formula; space group; case; method; remark; hole eff. mass (directional harmonic avg.) [mₑ]
BaIn2SnO6; R-3; in the SrIn2SnO6 lattice; HLE17; doubtful; 3.426